Within r2SCAN, Na2ZrBr6 (space group P21/c) is found to have a crystal density of 3.79 g/cc, an energy above the lowest-energy combination of other phases of -11 meV/atom and an atomization energy per atom of 3.47 eV atom⁻¹.